Calculated properties

La2TiFeO6 [R-3] | MS2 | largest on-site spin moment: 0.089 Bohr magnetons
RbSn3VO9 [P-6c2] | r2SCAN | largest on-site spin moment: 0.000 Bohr magnetons